Calculated properties

We ran OFR2 on HfSiC2 (P3m1) (-0.5% uniaxial strain along [0001]) and found that its calculated smallest direct gap is 1.459 eV.
We ran HSE on LiK2AgO2 (I4/mmm) and found that its calculated smallest direct gap is 3.211 eV and its hole mass (harmonic mean over directions) is 1.913 m_e.
When Ag3SbSe3 (R3c, rhombohedral) (cell parameters taken from Ag3SbS3) is calculated with GW (G0W0 from r2SCAN), the calculated smallest direct gap is 1.401 eV.
When MgCd2S3 (P-3m1) is calculated with M05, the calculated smallest direct gap is 3.486 eV.
When SrCaAsI (R3m, rhombohedral) is calculated with HSE12s, the calculated smallest direct gap is 2.459 eV.
When HfNb2O7 (Pa-3, cubic) (P = 6 GPa) is calculated with TPSSh, the calculated smallest direct gap is 5.264 eV.
We ran GGA-PBEsol on Na2ThP2 (P-3m1, trigonal) (+3% strain applied along the [0001] axis) and found that its calculated smallest direct gap is 1.552 eV.
When c-Zr3N4 ((001) plane strained biaxially by -1%) is calculated with r2SCAN+SOC, the calculated smallest direct gap is 0.916 eV. Measurements on unstrained Zr3N4 (cubic (c-Zr3N4), I-43d) find a band gap of 1.6 eV.
We ran r²SCAN on ScAlO3 (R3c, rhombohedral) and found that its calculated smallest direct gap is 5.343 eV.
We ran r2SCAN+rVV10 on MgCd3SeTe2S (Pm, monoclinic) and found that its calculated smallest direct gap is 0.796 eV.
When In2GaAlO6 (P-6m2) (+0.8% biaxial strain in the (0001) plane) is calculated with PBEsol+D3(BJ), the calculated smallest direct gap is 2.002 eV.
When In3GaSe4 (R3m) is calculated with HSE06+D3(BJ), the calculated smallest direct gap is 1.108 eV, the hole mass (harmonic mean over directions) is 0.233 m_e, the shear modulus (Hill average) is 19.31 GPa, the Young's modulus (Hill average) is 48.61 GPa, the elastic constant C11 is 81.30 GPa and the elastic constant C12 is 25.35 GPa.
When GaAl2BN4 (I-42m) (at 6 GPa) is calculated with r²SCAN, the calculated smallest direct gap is 3.677 eV.
We ran HSE on InGaAl2N4 (Amm2, orthorhombic) and found that its calculated smallest direct gap is 2.908 eV.
When InTaO4 (C2/m, monoclinic) (+0.75% strain applied along the [010] axis) is calculated with RS-DDH, the calculated smallest direct gap is 6.510 eV.
We ran DFT-LDA on BiAlF6 (R-3, rhombohedral) (P = 4 GPa) and found that its calculated smallest direct gap is 5.369 eV.